First-principles data

crystal	space group	method	result
monoclinic K₂ReCl₆	-	r2SCAN	maximal altermagnetic spin-splitting energy 0.02 eV; average altermagnetic (AM) splitting of opposite-spin bands 0.003 eV; energy gain of the most stable altermagnetic configuration over the lowest non-altermagnetic one 0.5 meV per magnetic atom
K2CuMnFeS4	P4222	r2SCAN	maximal altermagnetic spin-splitting energy 0.20 eV; average altermagnetic (AM) splitting of opposite-spin bands 0.042 eV; energy gain of the most stable altermagnetic configuration over the lowest non-altermagnetic one 3.0 meV per magnetic atom
Li4Mn3GeP2	P4mm	r2SCAN	maximal altermagnetic spin-splitting energy 0.53 eV; average altermagnetic (AM) splitting of opposite-spin bands 0.103 eV; energy gain of the most stable altermagnetic configuration over the lowest non-altermagnetic one -0.8 meV per magnetic atom
CaReO3	Pnma	r2SCAN	maximal altermagnetic spin-splitting energy 0.18 eV; average altermagnetic (AM) splitting of opposite-spin bands 0.017 eV; energy gain of the most stable altermagnetic configuration over the lowest non-altermagnetic one 46.4 meV per magnetic atom
MnFeVO₅	No. 15	r²SCAN+U	maximal altermagnetic spin-splitting energy 0.49 eV; average altermagnetic (AM) splitting of opposite-spin bands 0.112 eV; energy gain of the most stable altermagnetic configuration over the lowest non-altermagnetic one 13.0 meV per magnetic atom
Co₃InSe₄	No. 5	r2SCAN	maximal altermagnetic spin-splitting energy 0.18 eV; average altermagnetic (AM) splitting of opposite-spin bands 0.030 eV; energy gain of the most stable altermagnetic configuration over the lowest non-altermagnetic one 0.0 meV per magnetic atom
CsVF4	P4/mmm	r²SCAN+U	maximal altermagnetic spin-splitting energy 0.01 eV; average altermagnetic (AM) splitting of opposite-spin bands 0.003 eV; energy gain of the most stable altermagnetic configuration over the lowest non-altermagnetic one 0.0 meV per magnetic atom
ReCl₄	No. 5	r²SCAN+rVV10	maximal altermagnetic spin-splitting energy 0.20 eV; average altermagnetic (AM) splitting of opposite-spin bands 0.043 eV; energy gain of the most stable altermagnetic configuration over the lowest non-altermagnetic one 0.0 meV per magnetic atom
CsAgAlF6	C2/c	r2SCAN	maximal altermagnetic spin-splitting energy 0.07 eV; average altermagnetic (AM) splitting of opposite-spin bands 0.015 eV; energy gain of the most stable altermagnetic configuration over the lowest non-altermagnetic one 0.0 meV per magnetic atom
TlSr₂MnO₅	No. 46	r²SCAN+U	maximal altermagnetic spin-splitting energy 0.22 eV; average altermagnetic (AM) splitting of opposite-spin bands 0.021 eV; energy gain of the most stable altermagnetic configuration over the lowest non-altermagnetic one 15.6 meV per magnetic atom
LiMnBr₃	No. 161	r²SCAN+U+rVV10	maximal altermagnetic spin-splitting energy 0.20 eV; energy gain of the most stable altermagnetic configuration over the lowest non-altermagnetic one 7.2 meV per magnetic atom
Sr₂OsO₅	No. 15	r2SCAN	maximal altermagnetic spin-splitting energy 0.08 eV; average altermagnetic (AM) splitting of opposite-spin bands 0.021 eV; energy gain of the most stable altermagnetic configuration over the lowest non-altermagnetic one 1.1 meV per magnetic atom
CoF3	I41/a	r²SCAN+U	maximal altermagnetic spin-splitting energy 0.27 eV; average altermagnetic (AM) splitting of opposite-spin bands 0.057 eV; energy gain of the most stable altermagnetic configuration over the lowest non-altermagnetic one 7.5 meV per magnetic atom
CrVBr₄	No. 15	r²SCAN+U	maximal altermagnetic spin-splitting energy 0.16 eV; average altermagnetic (AM) splitting of opposite-spin bands 0.032 eV; energy gain of the most stable altermagnetic configuration over the lowest non-altermagnetic one 6.7 meV per magnetic atom
CuMnWTe4	P-42c	r2SCAN	maximal altermagnetic spin-splitting energy 0.33 eV; average altermagnetic (AM) splitting of opposite-spin bands 0.104 eV; energy gain of the most stable altermagnetic configuration over the lowest non-altermagnetic one 4.5 meV per magnetic atom
MnBrCl	Pmn21	r²SCAN+U+rVV10	maximal altermagnetic spin-splitting energy 0.27 eV; average altermagnetic (AM) splitting of opposite-spin bands 0.062 eV; energy gain of the most stable altermagnetic configuration over the lowest non-altermagnetic one 12.3 meV per magnetic atom
Li₂CrCl₄	No. 15	r²SCAN+U	maximal altermagnetic spin-splitting energy 0.03 eV; average altermagnetic (AM) splitting of opposite-spin bands 0.008 eV; energy gain of the most stable altermagnetic configuration over the lowest non-altermagnetic one 0.1 meV per magnetic atom
RbMn2ScTe4	Fmm2	r²SCAN+rVV10	maximal altermagnetic spin-splitting energy 0.47 eV; average altermagnetic (AM) splitting of opposite-spin bands 0.111 eV; energy gain of the most stable altermagnetic configuration over the lowest non-altermagnetic one 0.0 meV per magnetic atom
brownmillerite Ca₂FeAlO₅	-	r2SCAN	maximal altermagnetic spin-splitting energy 0.03 eV; average altermagnetic (AM) splitting of opposite-spin bands 0.007 eV; energy gain of the most stable altermagnetic configuration over the lowest non-altermagnetic one 3.8 meV per magnetic atom